Simulation summary

CaSi₃ (calcium silicide) (I4/mmm) | r2SCAN | cell length a: 7.219 Å | length of lattice vector c: 11.38 Å
RuAgO₃ (ruthenium silver oxide) (Pmmm), neutral vacant O site (4-fold site), 30-atom cell, from the pure elements | PBEsol | formation energy E_f: 2.47 eV
intermetallic Co₂AuCu₃Sn₆ (P312), (11-20) facet, 3.5 Å film | PET-OMat-S (machine-learned potential) | surface energy σ: 0.79 J m-2
K2PbSnAs2 (P3m1) | BLYP | single-crystal elastic constant C33: 25.35 GPa | single-crystal elastic constant C44: 9.02 GPa | Poisson's ratio (Hill): 0.244 | longitudinal wave speed cL in a polycrystal: 2.787 km/s | speed of sound (shear waves, polycrystal): 1.622 km/s | ΘD (elastic): 162.2 K
CaBi₂S₄ (calcium bismuth sulfide) (R-3m) | vdW-DF2 | enthalpy of formation: -1.04 eV/atom
MgCd₄Se₅ (magnesium cadmium selenide) (I-4), (100) facet, 19.1 Å film | HISS (remark: doubtful: it includes the strain energy of another functional's geometry) | surface energy σ: 0.71 J m-2
Cd₃ZnTe₄ (cadmium zinc telluride) (Pmc2₁), (010) facet, 15.6 Å film | PET-OMAD-S (machine-learned potential) | surface energy σ: 0.25 J m-2
intermetallic RhSn₄ (Ccce), (110) facet, 11.1 Å film | r2SCAN | work function Φ: 4.28 eV